{"formula": "amorphous ternary oxide containing gallium and zinc in a mole ratio of 1 to 1", "case": "Ga atom (neighbours O at 1.79, 1.85, 1.86 and 1.94 Å; nearest metal Zn at 3.01 Å), non-defective cell, melt-quench realization 6", "xc": "r²SCAN ΔSCF", "remark": "not checked against measurements; a learned potential made the glass", "core-level Ga 2p binding-energy shift (relative to its element's mean in the defect-free film) [eV]": -0.06}
{"formula": "amorphous ternary oxide containing gallium and zinc in a mole ratio of 2 to 1", "case": "Ga atom (with a share of the trapped electrons; neighbours O at 1.83, 1.86 and 1.91 Å; nearest metal Zn at 2.49 Å; 1.57 Å from the defect) at an O vacancy (charge 0; the missing O was bonded to 2 Ga and 1 Zn; nearest metals Ga at 1.5 Å, Ga at 1.6 Å, Zn at 1.6 Å, Zn at 3.7 Å and Ga at 3.8 Å)", "xc": "r²SCAN ΔSCF", "remark": "not checked against measurements; a learned potential made the glass", "core-level Ga 2p binding-energy shift (relative to its element's mean in the defect-free film) [eV]": -0.25}